- BaCd<sub>11</sub> [I4<sub>1</sub>/amd, #141]: DFT-r2SCAN atomic volume 23.5 Å³/atom